MgCdSn2O6 (R3, #146), N substitutional on O (N_O) (4-fold site), 8.33% N substitution by DFT-PBEsol (remark: doubtful) -> largest spin moment on one atom 0.502 μB
TaWS4 (P-6m2, #187) by optB88-vdW -> density of states within about 0.4 eV of the Fermi level 0.347 states/eV per atom